With MS-B86bl, we obtain for cubic SrCu5 [F-43m] a density of states within about 0.4 eV of the Fermi level of 0.484 states/eV per atom.